Simulation summary

GeSb$_2$Se$_2$Te$_2$ (R3m, #160), Mn$_{Sb}$ (next to 6 Se), 1 out of 8 by LDA (remark: doubtful: the moment doesn't fit the electron count, so bands are partly filled on this k-mesh) -> cell spin magnetic moment 4.595 μB, maximum local spin moment 4.483 μB